At the r²SCAN level, RbPd2F5 (Imma, No. 74) shows an rms atomic displacement of rubidium per Cartesian direction at 298 K of 0.166 Å, an rms atomic displacement of palladium per Cartesian direction at 298 K of 0.108 Å and an rms atomic displacement of fluorine per Cartesian direction at 298 K of 0.152 Å.
At the r²SCAN level, Na6WO6 (R-3) shows an rms atomic displacement of sodium per Cartesian direction at 298 K of 0.103 Å, an rms atomic displacement of tungsten per Cartesian direction at 298 K of 0.067 Å and an rms atomic displacement of oxygen per Cartesian direction at 298 K of 0.086 Å.
At the r2SCAN+rVV10 level, TlTeF5 (Pnma, No. 62) shows an rms atomic displacement of thallium per Cartesian direction at 298 K of 0.162 Å, an rms atomic displacement of tellurium per Cartesian direction at 298 K of 0.140 Å and an rms atomic displacement of fluorine per Cartesian direction at 298 K of 0.188 Å.
At the r²SCAN level, 8H-zinc sulfide (P6_3mc, No. 186) shows an rms atomic displacement of zinc per Cartesian direction at 298 K of 0.102 Å and an rms atomic displacement of sulfur per Cartesian direction at 298 K of 0.090 Å.
At the r²SCAN level, BiBO3 (bismuth orthoborate) (P2_1/c, No. 14) shows an rms atomic displacement of bismuth per Cartesian direction at 298 K of 0.086 Å, an rms atomic displacement of boron per Cartesian direction at 298 K of 0.091 Å and an rms atomic displacement of oxygen per Cartesian direction at 298 K of 0.113 Å.
At the r²SCAN level, GdBO3 (gadolinium borate) (C2/c, No. 15) shows an rms atomic displacement of gadolinium per Cartesian direction at 298 K of 0.061 Å, an rms atomic displacement of boron per Cartesian direction at 298 K of 0.063 Å and an rms atomic displacement of oxygen per Cartesian direction at 298 K of 0.071 Å.
According to r²SCAN, MgScO(BO3) (Pnma, No. 62) has an rms atomic displacement of magnesium per Cartesian direction at 298 K of 0.075 Å, an rms atomic displacement of scandium per Cartesian direction at 298 K of 0.068 Å, an rms atomic displacement of boron per Cartesian direction at 298 K of 0.069 Å and an rms atomic displacement of oxygen per Cartesian direction at 298 K of 0.079 Å.
At the r²SCAN level, CdSiAsP (Cc, No. 9) shows an rms atomic displacement of cadmium per Cartesian direction at 298 K of 0.116 Å, an rms atomic displacement of silicon per Cartesian direction at 298 K of 0.086 Å, an rms atomic displacement of arsenic per Cartesian direction at 298 K of 0.092 Å and an rms atomic displacement of phosphorus per Cartesian direction at 298 K of 0.091 Å.
According to r2SCAN+rVV10, A7 antimony has an rms atomic displacement of antimony per Cartesian direction at 298 K of 0.106 Å.
According to r²SCAN, Li5Sn2 (R-3m, No. 166) has an rms atomic displacement of lithium per Cartesian direction at 298 K of 0.154 Å and an rms atomic displacement of tin per Cartesian direction at 298 K of 0.114 Å.
According to r2SCAN+U, SrV4O9 (P4/n, No. 85) has an rms atomic displacement of strontium per Cartesian direction at 298 K of 0.088 Å, an rms atomic displacement of vanadium per Cartesian direction at 298 K of 0.077 Å and an rms atomic displacement of oxygen per Cartesian direction at 298 K of 0.100 Å.
At the r²SCAN level, Sr2HfSnO6 (P2_1/c, No. 14) shows an rms atomic displacement of strontium per Cartesian direction at 298 K of 0.084 Å, an rms atomic displacement of hafnium per Cartesian direction at 298 K of 0.054 Å, an rms atomic displacement of tin per Cartesian direction at 298 K of 0.052 Å and an rms atomic displacement of oxygen per Cartesian direction at 298 K of 0.086 Å.
According to r2SCAN+rVV10, TlCu(CO3)(OH) (P6_3/m, No. 176) has an rms atomic displacement of thallium per Cartesian direction at 298 K of 0.142 Å, an rms atomic displacement of copper per Cartesian direction at 298 K of 0.112 Å, an rms atomic displacement of hydrogen per Cartesian direction at 298 K of 0.199 Å, an rms atomic displacement of carbon per Cartesian direction at 298 K of 0.107 Å and an rms atomic displacement of oxygen per Cartesian direction at 298 K of 0.131 Å.
At the r²SCAN level, CsK2AuO2 (Pnma, No. 62) shows an rms atomic displacement of cesium per Cartesian direction at 298 K of 0.157 Å, an rms atomic displacement of potassium per Cartesian direction at 298 K of 0.146 Å, an rms atomic displacement of gold per Cartesian direction at 298 K of 0.122 Å and an rms atomic displacement of oxygen per Cartesian direction at 298 K of 0.149 Å.
According to r2SCAN+U, LiFeSe4O10 (Pnc2, No. 30) has an rms atomic displacement of lithium per Cartesian direction at 298 K of 0.138 Å, an rms atomic displacement of iron per Cartesian direction at 298 K of 0.083 Å, an rms atomic displacement of selenium per Cartesian direction at 298 K of 0.087 Å and an rms atomic displacement of oxygen per Cartesian direction at 298 K of 0.112 Å.
At the r²SCAN level, CuZn2F8 (C2/m) shows an rms atomic displacement of copper per Cartesian direction at 298 K of 0.086 Å, an rms atomic displacement of zinc per Cartesian direction at 298 K of 0.102 Å and an rms atomic displacement of fluorine per Cartesian direction at 298 K of 0.117 Å.
According to r²SCAN, MgZnF4 (Pnc2) has an rms atomic displacement of magnesium per Cartesian direction at 298 K of 0.081 Å, an rms atomic displacement of zinc per Cartesian direction at 298 K of 0.081 Å and an rms atomic displacement of fluorine per Cartesian direction at 298 K of 0.096 Å.
At the r2SCAN+U+rVV10 level, KMgTiCl6 (C2/c, No. 15) shows an rms atomic displacement of potassium per Cartesian direction at 298 K of 0.167 Å, an rms atomic displacement of magnesium per Cartesian direction at 298 K of 0.160 Å, an rms atomic displacement of titanium per Cartesian direction at 298 K of 0.151 Å and an rms atomic displacement of chlorine per Cartesian direction at 298 K of 0.187 Å.
According to r2SCAN+U, CaNiSi2O6 (C2/c) has an rms atomic displacement of calcium per Cartesian direction at 298 K of 0.084 Å, an rms atomic displacement of nickel per Cartesian direction at 298 K of 0.066 Å, an rms atomic displacement of silicon per Cartesian direction at 298 K of 0.061 Å and an rms atomic displacement of oxygen per Cartesian direction at 298 K of 0.078 Å.
At the r2SCAN+U level, FeSnSbO6 (P4_2nm, No. 102) shows an rms atomic displacement of iron per Cartesian direction at 298 K of 0.062 Å, an rms atomic displacement of tin per Cartesian direction at 298 K of 0.054 Å, an rms atomic displacement of antimony per Cartesian direction at 298 K of 0.051 Å and an rms atomic displacement of oxygen per Cartesian direction at 298 K of 0.072 Å.
At the r2SCAN+U level, Cs2NaMnF6 (C2/m, No. 12) shows an rms atomic displacement of cesium per Cartesian direction at 298 K of 0.128 Å, an rms atomic displacement of sodium per Cartesian direction at 298 K of 0.116 Å, an rms atomic displacement of manganese per Cartesian direction at 298 K of 0.097 Å and an rms atomic displacement of fluorine per Cartesian direction at 298 K of 0.135 Å.
According to r²SCAN, epsilon-tricopper antimonide has an rms atomic displacement of copper per Cartesian direction at 298 K of 0.124 Å and an rms atomic displacement of antimony per Cartesian direction at 298 K of 0.095 Å.
At the r²SCAN level, Cu2MnGaSe4 (I-42m, No. 121) shows an rms atomic displacement of copper per Cartesian direction at 298 K of 0.127 Å, an rms atomic displacement of manganese per Cartesian direction at 298 K of 0.118 Å, an rms atomic displacement of gallium per Cartesian direction at 298 K of 0.110 Å and an rms atomic displacement of selenium per Cartesian direction at 298 K of 0.107 Å.
At the r2SCAN+rVV10 level, HgBi2 (P-3m1, No. 164) shows an rms atomic displacement of mercury per Cartesian direction at 298 K of 0.158 Å and an rms atomic displacement of bismuth per Cartesian direction at 298 K of 0.138 Å.